DFT-r2SCAN run on monoclinic HfO₂, H-Al pair (Hᵢ–Al_{Hf}), total magnetic moment 1 μB for q = -1 and 0 μB for q = -2, metastable configuration at q = -1 (remark: one charge is never the lowest (negative U); it has rearranged away from the named sites; such energies were too low in their lab check) finished: vertical emission energy if radiative (electron capture at charge -1) = 0.67 eV, vertical photoionization energy (electron release from charge -2) = 4.01 eV